Crystal  Space group  Case  Method  Remark  Result
NbMo5Pt2  P-4m2  neutral Pt vacancy defect (Vac_Pt), pure-element reservoirs, 32-atom supercell  OFR2  doubtful: it includes the strain energy of another functional's geometry  E_f 3.63 eV
FeIr3  Pm-3m  In substitutional on Ir (In_Ir), on 1 of 24 sublattice sites  DFT (PBEsol)  doubtful  N(E) within ~0.4 eV of EF 1.089 states/eV per atom; spin polarization P close to the Fermi level -1.82 %; net μ_spin per cell 0.258 μ_B; highest spin magnetic moment among all atomic sites 2.396 μ_B
ScCoTiSi2  C2/m  -  MACE-MPA-0 (machine-learned potential)  -  polycrystalline shear modulus in the Voigt-Reuss-Hill approximation 83.76 GPa; VRH Young's modulus 210.6 GPa; VRH Poisson's ratio 0.257; polycrystalline longitudinal sound velocity 7.412 km/s; vt (polycrystal) 4.237 km/s; θD from elastic constants 570.9 K
MgZn3S2Te2  Pm  -  evGW0@r2SCAN  -  calculated Eg 2.19 eV